Calculated properties

hexagonal La2O3 [P-3m1], N on O's site next to interstitial H, charge +1, spin 1/2, on the O site with 6 La at a mean 2.73 Å, about C1 symmetry, nucleus: La with 6 O at 2.28 to 2.69 Å, 1 H at 2.52 Å and 1 N at 2.91 Å, 2.91 Å from the atom with the most spin / PBEsol on HSE06 geometries (remark: this charge is never the stable one; another electronic state than HSE06's; the isotropic part lacks core polarization) / ¹³⁹La Fermi contact hyperfine coupling: -5.81 MHz / ¹³⁹La dipolar hyperfine term A_dip (A∥ = A_iso + 2A_dip): 9.90 MHz